Calculated properties

With Boltzmann equation in r2SCAN, we obtain for LuCu6Ta7O22 in C2 (temperature: 300) an orientation-averaged phonon thermal conductivity at 300 K from r²SCAN Boltzmann transport calculations of 2.01 W m⁻¹ K⁻¹, a minimum over directions of the lattice thermal conductivity κl at 300 K from r2SCAN Boltzmann transport of 1.90 W m⁻¹ K⁻¹, a highest-to-lowest directional ratio of lattice thermal conductivity κl at 300 K obtained by solving the BTE with r2SCAN force constants of 1.16, an average phonon linewidth-to-frequency ratio at 300 K from the Boltzmann transport equation with r2SCAN of 3.02 % and a proportion of κL due to wave-like phonon tunnelling at 300 K (Boltzmann equation, r2SCAN) of 37.10 %.
Calculations on BHf5Si3 in P6_3/mcm, #193 with r²SCAN yield an enthalpy of formation of -0.81 eV per atom.
With GGA-PBEsol, we obtain for RhSi2 in Fm-3m, #225 an incompressibility of 176 GPa.
Calculations on Mg5Zn3Se16 in R-3 with HSE yield a theoretical bandgap energy of 2.21 eV.
Calculations on Mn4NiO5 in I4/m, #87 with r2SCAN+U yield a G of 73 GPa and an E-modulus of 192 GPa.
Calculations on Be3CoS4 in P3m1, #156 with r²SCAN yield a magnetic moment of 0.00 μB/atom.
With r²SCAN, we obtain for Ge31Si in R-3m, #166 a volume per atom of 22.7 A^3/atom.
Calculations on Al6La6Sb11Sn36 in P-3m1, #164 with r²SCAN yield a magnetic moment of 0.00 μB/atom.
Calculations on MgNiPt2O6 in R3 with r2SCAN+U yield an incompressibility of 211 GPa.
With r2SCAN+rVV10, we obtain for Mo2Ti in P-3m1, #164 a volume per atom of 15.6 A^3/atom.
Calculations on the As2MoTa(20-23) surface in P-6m2, #187 with r²SCAN yield a specific surface energy of 1.72 J/m².
With r2SCAN+rVV10, we obtain for BeGa2Se4 in I-4 a magnetic moment of 0.00 μB/atom.
With HSE, we obtain for CaAs2O6 in P-31m (temperature: 300) a phonon thermal conductivity in the direction of highest conductivity at 300 K from HSE06 Boltzmann transport calculations of 23.19 W m⁻¹ K⁻¹, an isotropic average of κl at 300 K in the absence of isotopic disorder (HSE06 Boltzmann transport calculation) of 18.15 W m⁻¹ K⁻¹, a four-phonon scattering fraction for heat-carrying phonons at 300 K (BTE, HSE06) of 3.7 %, a phonon mean free path at 50% cumulative lattice thermal conductivity at 300 K (BTE, HSE06) of 39.1 nm, a lattice thermal conductivity along the a axis at 300 K from the Boltzmann transport equation with HSE06 of 23.19 W m⁻¹ K⁻¹ and a b-axis lattice thermal conductivity at 300 K (HSE06, phonon BTE) of 23.19 W m⁻¹ K⁻¹.
With r²SCAN, we obtain for Ge4S6Sn in F-43m, #216 a crystallographic density Dx of 2.97 g/cc and a cohesive energy per atom of 3.61 eV per atom.
With r²SCAN, we obtain for CaNa2Nb2O8Ta2 in Pbcm, #57 a magnetic moment of 0.00 μB/atom.
With r²SCAN, we obtain for Cu2In5O4Cl4 in Pmmn a volume per atom of 19.9 A^3/atom.
Calculations on Al32O47 in P2, #3 (wavelength: 193, thickness: 2000, diameter: 50, bias: 3, gap: HSE06, bands: semilocal) with HSE06, without spin-orbit coupling yield a theoretical band gap energy Eg of the photodiode material of 4.37 eV.
With r²SCAN, we obtain for AlCu5Si in Cm, #8 a net transport spin polarization along the majority-spin direction of 0.00 %, a min. plasma freq. over all directions of 6.37 eV, a maximum plasma frequency over all directions of 7.29 eV, a ρλ product of 10.5 10⁻¹⁶ Ω m², a ρλ along the best axis of 9.8 10⁻¹⁶ Ω m² and a resistivity scaling figure of merit ρ0 × λ (worst axis) of 12.1 10⁻¹⁶ Ω m².
With rev-vdW-DF2, we obtain for Sb3Te2 in R-3m, #166 a crystallographic density Dx of 6.53 g/cc, an energy relative to the most stable decomposition products of 34 meV per atom and a density of states at the Fermi energy of 0.62 per eV per atom.
Calculations on GeMnPa in C2/m, #12 with r2SCAN, intrinsic part, bands filled at 300 K yield a r2SCAN spin Hall conductivity with spin polarization parallel to the spin current of 307 ħ/e S/cm and a σSH (r2SCAN) of 65 ħ/e S/cm.
With r²SCAN, we obtain for CO2Zr6 in P-31m, #162 a volume per atom of 16.2 A^3/atom.
With r²SCAN, we obtain for GeSi2O6 in C2 a theoretical bandgap energy of 4.88 eV.
With Boltzmann equation in r2SCAN, we obtain for wurtzite-stannite Cu2HgSe4Si a proportion of κL due to wave-like phonon tunnelling at 300 K (Boltzmann equation, r2SCAN) of 10.03 %, a highest-to-lowest directional ratio of lattice thermal conductivity κl at 300 K obtained by solving the BTE with r2SCAN force constants of 1.34, a minimum over directions of the lattice thermal conductivity κl at 300 K from r2SCAN Boltzmann transport of 1.03 W m⁻¹ K⁻¹, an average phonon linewidth-to-frequency ratio at 300 K from the Boltzmann transport equation with r2SCAN of 4.27 %, an orientation-averaged phonon thermal conductivity at 300 K from r²SCAN Boltzmann transport calculations of 1.15 W m⁻¹ K⁻¹ and a mean phonon thermal conductivity κph at 300 K and 20 nm grain size calculated with the r2SCAN functional of 0.47 W m⁻¹ K⁻¹.
With r2SCAN+rVV10, we obtain for Pt2SiS6 in P-31m (temperature: 300) a κL,c(300 K) from DFT (r2SCAN) + phonon BTE of 3.11 W m⁻¹ K⁻¹.
With r²SCAN, we obtain for NbO5Pu in C2/m, #12 a volume per atom of 15.9 A^3/atom.
With GGA-PBEsol, we obtain for Ti2CuAl5 in Pmmm an enthalpy of formation of -0.42 eV per atom.
With Boltzmann equation in PET-MAD, on a structure that the potential relaxed and DFT didn't, we obtain for B2O5Si in P3_121, #152 (temperature: 300) a mean lattice thermal conductivity κL at 300 K (BTE, machine learning potential) of 4.19 W m⁻¹ K⁻¹, a maximum directional lattice thermal conductivity κ_lat at T = 300 K (BTE with MLIP force constants) of 4.88 W m⁻¹ K⁻¹, a lattice thermal conductivity along the least conductive direction at 300 K (BTE, machine-learned potential) of 2.82 W m⁻¹ K⁻¹, an anisotropy factor κ_lat(max)/κ_lat(min) at T = 300 K from the BTE with MLIP force constants of 1.73, an average lattice thermal conductivity without isotope scattering at 300 K from the Boltzmann transport equation with a machine-learned interatomic potential of 4.29 W m⁻¹ K⁻¹ and a MLIP-BTE average phonon linewidth normalized by frequency at 300 K of 1.49 %.
With HSE, we obtain for As4Ga3Ge5KLa2O2 in Pm, #6 a volume per atom of 22.8 A^3/atom.
With r2SCAN+rVV10, we obtain for ordered Ge0.625Si0.375S2 in P1, #1 a min ω_opt(Γ) of 12 cm-1, a highest optical phonon frequency for q → 0 including the nonanalytic term of 585 cm-1 and a max. principal static dielectric constant εs of 6.8.
Calculations on GeMgSe3 in Pm, #6 with r²SCAN yield a crystallographic density Dx of 4.32 g/cc, an energy relative to the most stable decomposition products of 61 meV per atom and a cohesive energy per atom of 3.36 eV per atom.
Calculations on Ba2O5Sc2 in P4/mmm, #123 with r²SCAN yield a theoretical bandgap energy of 1.91 eV.
With HSE, we obtain for Gd3N12P3W2 in Ia-3d, #230 a theoretical bandgap energy of 1.19 eV.